First-principles data

Q: What does r2SCAN on r2SCAN+rVV10 geometries give for a surface Hf atom (bonded to 6 O; 1.1 Å below the surface's top heavy atom; one of 4 alike) of bare monoclinic HfO2(001) (remark: the surface is metastable, as it has a lower form)?
A: The Bader charge of Hf (ground state) is 2.59 e and the Bader charge of Hf (with the core hole, counting its charge) is 2.73 e.